{"formula": "hydroxylated α-cristobalite SiO2(101) with 4.9 single silanols per nm²", "case": "reaction O-Fe(C5H5)* + H2S → O-Fe(SH)* + CpH (co-reactant's ligand exchange; following O-H* + FeCp2 → O-Fe(C5H5)* + CpH; the grafted Fe is bonded to one O and one OH of the surface), 1.63 nm² cell", "xc": "transition-state theory on HSE06-D3(BJ)//r2SCAN+rVV10", "remark": "r2SCAN+rVV10 missed its lab check on barriers; the products lie above the transition state", "log10 of the rate constant of crossing the barrier in s⁻¹ (from the adsorbed state, 300 °C)": 8.6, "log10 of the rate constant of crossing the barrier in s⁻¹ (from the adsorbed state, 400 °C)": 9.2}
{"formula": "H-saturated Si(100)-2×1 (two H per dimer, one on each Si)", "case": "reaction Si-H* + Zr(NMe2)4 → Si-NMe2* + ZrH(NMe2)3 (ligand's swap with surface hydrogen), 1.18 nm² cell", "xc": "transition-state theory on HSE06-D3(BJ)//r2SCAN+rVV10", "remark": "not checked against measurements; the products lie above the transition state", "log10 of the rate constant of crossing the barrier in s⁻¹ (from the adsorbed state, 100 °C)": 3.0, "log10 of the rate constant of crossing the barrier in s⁻¹ (from the adsorbed state, 200 °C)": 5.0, "log10 of the rate constant of crossing the barrier in s⁻¹ (from the adsorbed state, 300 °C)": 6.3, "log10 of the rate constant of crossing the barrier in s⁻¹ (from the adsorbed state, 400 °C)": 7.2}